{"compound": "monoclinic K2LaPuS4", "space_group": "P2/m", "method": "r2SCAN+rVV10", "per-atom electron population of the occupied K(3p) states": 6.0, "band center ε_3p − E_VBM of occupied K states [eV]": -13.97, "per-atom electron population of the occupied La(5d) states": 1.7, "per-atom electron population of the occupied La(4f) states": 0.2, "band center ε_4f − E_VBM of occupied La states [eV]": -2.13, "per-atom electron population of the occupied Pu(6d) states": 2.0}
{"compound": "Cs2Np3O8(SeO3)2", "space_group": "P-1", "method": "r2SCAN+U", "per-atom electron population of the occupied Cs(5p) states": 6.0, "band center ε_5p − E_VBM of occupied Cs states [eV]": -6.38, "per-atom electron population of the occupied Np(6d) states": 1.6, "band center ε_6d − E_VBM of occupied Np states [eV]": -3.43, "per-atom electron population of the occupied Np(5f) states": 3.7, "band center ε_5f − E_VBM of occupied Np states [eV]": -1.53}
{"compound": "orthorhombic LaAgSn", "space_group": "Pnma", "method": "r²SCAN", "per-atom electron population of the occupied La(5d) states": 2.1, "occupied La 5d band center relative to the Fermi level [eV]": -2.23, "per-atom electron population of the occupied La(4f) states": 0.2, "occupied La 4f band center relative to the Fermi level [eV]": -1.56, "per-atom electron population of the occupied Ag(4d) states": 9.7, "occupied Ag 4d band center relative to the Fermi level [eV]": -5.15}
{"compound": "monoclinic Ta3NbRu", "space_group": "C2/m", "method": "r²SCAN", "per-atom electron population of the occupied Ta(5d) states": 3.9, "occupied Ta 5d band center relative to the Fermi level [eV]": -2.26, "per-atom electron population of the occupied Nb(4d) states": 4.4, "occupied Nb 4d band center relative to the Fermi level [eV]": -1.90, "per-atom electron population of the occupied Ru(4d) states": 7.2, "occupied Ru 4d band center relative to the Fermi level [eV]": -3.11}